Computed values

Ti on Hf's site next to Zr on Hf's site in monoclinic HfO2 (space group P21/c) (charge 0) was studied in DFT-r2SCAN (remark: such values missed their lab check), where its initial-state O 1s binding-energy shift from the perfect crystal (one atom 4.1 Å from the defect's centre) equals 0.01 eV.